Calculated properties

crystal & symmetry & theory & result & measured \\
\hline
Mn$_3$Co$_2$NaO$_8$ & C2/m & r2SCAN & crystal density 4.98 g/cc; atomisation energy per atom 4.86 eV/atom & - \\
monoclinic KNaTiO$_3$ & C2/c & r2SCAN & crystal density 3.07 g/cc; E$_{compound}$ − E$_{competing}$ phases -21 meV/atom; atomisation energy per atom 5.20 eV/atom & - \\
cubic Mg$_3$NiO$_4$ & Pm$\bar{3}$m & r2SCAN+U+rVV10 & crystal density 4.41 g/cc; E$_{compound}$ − E$_{competing}$ phases -5 meV/atom & - \\
rhombohedral ScZrNi$_2$Sn$_2$ & R3m & r2SCAN & crystal density 7.09 g/cc; E$_{compound}$ − E$_{competing}$ phases 9 meV/atom; atomisation energy per atom 4.95 eV/atom; Fermi-level density of states 0.59 per eV per atom & - \\
2H-LiNbSe2 & P63/mmc & r2SCAN+rVV10 & crystal density 5.95 g/cc; atomisation energy per atom 4.70 eV/atom & - \\
tetragonal Cr$_3$GeN & P$\bar{4}$2$_1$m & r2SCAN & crystal density 6.41 g/cc; E$_{compound}$ − E$_{competing}$ phases 33 meV/atom; atomisation energy per atom 4.14 eV/atom; Fermi-level density of states 0.47 per eV per atom & - \\
cubic AgCrSe$_2$ & Fd$\bar{3}$m & r2SCAN & crystal density 6.66 g/cc; E$_{compound}$ − E$_{competing}$ phases 51 meV/atom; atomisation energy per atom 3.38 eV/atom & - \\
orthorhombic PdCl$_2$ & Pnnm & PBE & crystal density 3.04 g/cc; E$_{compound}$ − E$_{competing}$ phases 26 meV/atom; atomisation energy per atom 2.70 eV/atom & PdCl2 (phase not stated): density 4 g/cm³ (291 K), cohesive energy 2.83 eV per atom (heats of formation) \\
orthorhombic AgCuS & Pnma & r2SCAN & crystal density 6.33 g/cc; E$_{compound}$ − E$_{competing}$ phases 12 meV/atom; atomisation energy per atom 3.42 eV/atom & AgCuS (stromeyerite, Cmcm): density 6.33 g/cm³ (calculated from X-ray cell) \\
triclinic CsKFe$_2$S$_4$ & P$\bar{1}$ & r2SCAN & crystal density 3.11 g/cc; E$_{compound}$ − E$_{competing}$ phases 2 meV/atom; atomisation energy per atom 3.90 eV/atom & - \\
TaSCl & R3m & r2SCAN+rVV10 & crystal density 7.17 g/cc; E$_{compound}$ − E$_{competing}$ phases 43 meV/atom; atomisation energy per atom 5.62 eV/atom & - \\
monoclinic Tl$_2$MgThS$_4$ & C2/c & r2SCAN+rVV10 & crystal density 6.44 g/cc; E$_{compound}$ − E$_{competing}$ phases 56 meV/atom; atomisation energy per atom 4.57 eV/atom & - \\